WC [P-6m2], randomly placed Cu atoms on W sites, 2.9 per 100 lattice sites, or 6% of the W sites | PBEsol | typical spacing from one copper atom to the closest other copper atom 5.17 Å | typical shortest Cu–W distance for each Cu atom 2.75 Å | typical shortest Cu–C distance for each Cu atom 2.22 Å | typical spacing from one tungsten atom to the closest other tungsten atom 2.82 Å | typical shortest W–C distance for each W atom 2.14 Å | typical spacing from one carbon atom to the closest other carbon atom 2.78 Å